Calculated properties

At the DFT (r2SCAN) level, Cu substituting for Zn in Hf3Pd3Zn2 (P63/mcm) (1 in 8) shows a unit-cell edge length a of 7.840 Å, a unit-cell edge length c of 5.175 Å, an average bond length at the dopant site (8 nearest neighbors) of 2.682 Å and a change in cell volume per atom of -0.228 %.